1. Y2O2S [P63/mmc]: r²SCAN, of the electrons alone, at long wavelengths refractive index 2.176, birefringence 0.005 [measured: Y2O2S (P-3m1): refractive index 2.15]
2. InOI [Pmmn]: r²SCAN+rVV10 static permittivity 9.3
3. Li3BiSeBr4 [R3m]: r²SCAN+D4 computed band gap 1.54 eV
4. rock-salt CsI: r2SCAN net moment 0.00 μB per atom